{"formula": "unsupported (001) nanosheet comprising 2 cationic layers of m-HfO2 (P21/c)", "case": "exchange of one O for 2 F on both faces, 2 per face per 26 Å² cell", "xc": "r2SCAN+rVV10", "remark": "not checked against measurements", "surface stress along the 5.09 Å cell edge (tensile positive) [N/m]": -0.47, "transverse surface stress (90° to the 5.09 Å cell axis, tensile > 0) [N/m]": 1.03, "magnitude of the shear component of the surface stress along the 5.09 Å axis [N/m]": 0.18}